{"formula": "clean anatase TiO₂(101) surface", "case": "surface Ti atom (bonded to 5 O, and to F of the adsorbate; 0.7 Å below the adsorbate-free surface's top heavy atom; one of 2 alike) beside intact adsorbed MoF6, adsorbed at an areal density of 0.86/nm²", "xc": "r²SCAN ΔSCF on r²SCAN+rVV10 geometries", "remark": "its lab check passed, but had no case like this; its calibration, in a metal, may not carry over; at best metastable, as a reacted form is lower; less sure for a transition metal in a compound", "Ti 2p3/2 BE (vs. E_vac of the adsorbate-free surface, one-point calibration to experiment) [eV]": 463.42}